First-principles data

compound & symmetry & case & method & remark & result \\
\hline
pristine rhodium (111) substrate & - & Cl atom (in AlCl2; bonded to Al) of the adsorbed product of the step AlCl3 → AlCl2* + Cl*, adsorbed at a surface density of 1.01 × 10¹⁴ per cm² & PBEsol ΔSCF on r2SCAN+rVV10 geometries & not checked against measurements; the product may have lower forms & Cl 2p3/2 binding energy shift relative to Cl bonded to Al in gas-phase AlCl$_{3}$ (work function of the adsorbate-free surface added) -2.84 eV \\
gas-phase electron-impact dissociative ionization RhO(OH) + e⁻ → O⁺ + Rh(OH) + 2e⁻ & - & - & PBE0-D3(BJ)//ωB97X-D3(BJ) & not checked against measurements & thermochemical threshold E$_{th}$(0 K) 17.92 eV \\
gas-phase reaction GaH2(NiPr2) → GaH3 + iPrN=CMe2 & - & - & transition-state theory on CCSD(T)//PBE0-D3(BJ) & not checked against measurements & decadic logarithm of k∞ in s⁻¹ at a temperature of 200 °C -2.0; decadic logarithm of k∞ in s⁻¹ at a temperature of 300 °C 0.7; decadic logarithm of k∞ in s⁻¹ at a temperature of 400 °C 2.6 \\
molybdenum monophosphide & P$\bar{6}$m2 & free-standing (0001) nanofilm (thickness 1.43 nm), 9 atomic planes, both outermost planes Mo, [11$\bar{2}$0] transport at 300 K & RPBE on rescaled r2SCAN geometries & not checked against measurements & ballistic Landauer conductance per unit width at μ − E$_{F}$ = -0.2 eV 13.6 G₀/nm; ballistic Landauer conductance per unit width at μ − E$_{F}$ = -0.1 eV 12.2 G₀/nm; ballistic Landauer conductance per unit width at μ − E$_{F}$ = +0.1 eV 10.0 G₀/nm; ballistic Landauer conductance per unit width at μ − E$_{F}$ = +0.2 eV 10.8 G₀/nm \\
AlN(0001) with 3/4 ML of F (1 ML = one per top-layer Al atom) & - & surface N atom (bonded to 4 Al; 2.2 Å below the surface's top heavy atom; one of 7 alike) & HSE06 ΔSCF on r2SCAN+rVV10 geometries & its lab check passed, but had no case like this; the slab has an unscreened polarization field & vacuum-referenced N 1s core-level binding energy calibrated against one experimental peak 403.55 eV \\
ZrCp(NMe2)3 adsorbed on bare α-quartz SiO2(0001), closed by siloxane bridges & - & adsorbed without dissociation, 0.70/nm² & r2SCAN+rVV10 & not checked against measurements & adsorption energy, negative when adsorption is favourable -0.65 eV \\
SiCH₃ adspecies on the Si termination of Mo₃Si(110) & - & - & RPBE//rev-vdW-DF2 & the same calculation in rev-vdW-DF2 missed its lab check & energy of formation from CH$_{4}$(g), SiH$_{4}$(g) and H$_{2}$(g) -0.08 eV \\
gas-phase reaction Al(C2H5)2(EtCp) → Al(cyclo[C(CH2CH2)CHCHCHCH])(C2H5) + C2H6 & - & - & ωB97M(2)//PBE0-D3(BJ) & not checked against measurements & ΔH$_{rxn}$ at 298 K 52.9 kJ mol⁻¹ \\
Si(111), with one H on each top Si atom & - & etch step (*Si)GeCl3 + Cl(g) → *Si• + GeCl4(g) (Cl• breaking the last Ge-Si back bond, from the Ge side), 1.15 nm² cell & HSE06-D3(BJ)//r2SCAN+rVV10 with a CCSD(T) cluster correction & not checked against measurements; its electronic state is in doubt; without the halogen atom's spin-orbit coupling & final-state energy before desorption, relative to the separated reactants -1.06 eV \\
low-density non-crystalline InGaZnO$_{4}$ (mass density 5.24 g/cm³) & - & Ga atom (neighbours O at 1.81, 1.83 and 1.85 Å; H at 1.64 Å; nearest metal Zn at 2.74 Å; 1.64 Å from the defect) at an O vacancy holding one H (charge -1; as H on metal; the missing O was bonded to 2 Ga and 1 Zn; nearest metals Ga at 1.8 Å, Ga at 1.9 Å, Zn at 2.4 Å, Zn at 3.1 Å and Zn at 3.3 Å) & LAK on r2SCAN geometries & such values missed their lab check; a learned potential made the glass; metals trap two of the electrons, and in HSE06 such forms are almost never as stable as charge +1 & quadrupole interaction constant C_Q of the ⁷¹Ga nucleus -9.0 MHz; asymmetry η$_{Q}$ of the quadrupole coupling tensor 0.30 \\
the reaction CH3C(CH2)NC* → CH2C(CH2)NC* + H* on Ni/Si-terminated NiSi(111) & - & - & harmonic transition-state theory on RPBE//rev-vdW-DF2 & the barrier may be far too high, as the path may not begin at the reactant's lowest pose & base-10 logarithm of the per-site reverse rate constant in s⁻¹ at 300 °C and unit coverages 3.4 \\
diamond (carbon) & - & sulfur hopping between interstitial positions, path: the lowest for long-range travel, charge 0 & GGA-PBEsol & - & activation barrier for hopping 3.65 eV \\
the gas-phase oxidative addition RuCl2(CO)2 + H2 → RuH2Cl2(CO)2 & - & - & PBE0-D3(BJ) on a saddle from the learned potential OrbMol-v2 & not checked against measurements; DFT didn't confirm this saddle & transition-state energy without ZPE or thermal corrections vs. the free reactants (singlet route, step 2 of 2) 2.7 kJ mol⁻¹ \\
wurtzite ZnO & P63mc & C on O's site, in its lowest form at each charge & r²SCAN & not checked against measurements & lowest principal value of the force dipole tensor at defect charge q = -1, Fermi level at the top of the valence band (positive when it dilates the crystal) -0.7 eV; intermediate principal value of the elastic dipole tensor (positive = expansive) for charge state -1, Fermi level at the VBM 3.0 eV; highest elastic dipole principal value for the defect with charge -1, Fermi level at the top of the valence band (expansion positive) 3.0 eV \\
an adlayer of SiF on Si-terminated TaSi2(10-12) & - & 1.53 nm² cell & optB88-vdW//rev-vdW-DF2 & not checked against measurements & average formation energy per adsorbate at a coverage of 0.7 nm⁻², relative to gas-phase HF, SiH$_{4}$ and H$_{2}$ -1.67 eV; average formation energy per adsorbate at a coverage of 2.0 nm⁻², relative to gas-phase HF, SiH$_{4}$ and H$_{2}$ -1.71 eV; average formation energy per adsorbate at a coverage of 3.9 nm⁻², relative to gas-phase HF, SiH$_{4}$ and H$_{2}$ -1.68 eV; average formation energy per adsorbate at a coverage of 7.9 nm⁻², relative to gas-phase HF, SiH$_{4}$ and H$_{2}$ -1.51 eV; average formation energy per adsorbate at a coverage of 9.8 nm⁻², relative to gas-phase HF, SiH$_{4}$ and H$_{2}$ -1.34 eV \\
Ir_4/WC(0001)-W (clean surface, W-terminated) & - & adsorption only, no surface reaction & r2SCAN+rVV10 & this method missed its lab check; a larger cell may hold a lower, longer shape & energy of the heaped or upright form less the flat-lying form 3.03 eV \\